SnNi5 in R32, point defect Sn_{Ni}^{×} (next to 10 Ni and 2 Sn), cell size N_atoms = 24 by r2SCAN meta-GGA (remark: doubtful) -> net spin moment of the cell 3.639 μB